First-principles data

MoRu7 [Cmm2], neutral Mo vacancy, 32-atom cell, Mo-rich; DFT (PBEsol); formation energy 3.20 eV
Hf2ZrCN2 [P3m1], Cl substituting for C, 1 in 4; PET-MAD-S 1.6 (machine-learned potential); substitution energy 2.26 eV
triclinic ordered Hf0.5Zr0.5N [P-1], C-on-N substitution (next to 4 Hf and 2 Zr), substitution level 1/16; DFT (PBE); substitution energy 1.10 eV
(110) tetragonal Al2CoCu surface [P4/mmm], 6.1 Å slab; DFT-LDA; density of states within about 0.2 eV of the Fermi level 0.586 states/eV per atom
Ba3HfZr2O9 [P2/m], neutral Hf-on-Zr antisite, 30-atom cell, from the pure elements; DFT (PBEsol) (remark: doubtful); formation energy -0.47 eV
(010) monoclinic Al6HfNb surface [C2/m], 9.7 Å slab; r2SCAN meta-GGA (remark: doubtful: it includes the strain energy of another functional's geometry); surface energy 2.05 J/m2
(100) orthorhombic MnO3Se surface [Pnma], 6.0 Å slab; HSE06 hybrid DFT (remark: not the ground state); magnetic moment 1.00 μB/atom
Li2Ag2Sn2Sb3As [Fmm2]; PET-OMat-S (machine-learned potential); shear modulus (Hill average) 13.35 GPa; Young's modulus (Hill average) 36.01 GPa; highest zone-centre vibration of the computed cell 249.1 cm⁻¹; energy of mixing from LiAgSnSb2 and LiAgSnAs2 in the P-4m2 structure 2.989 meV/atom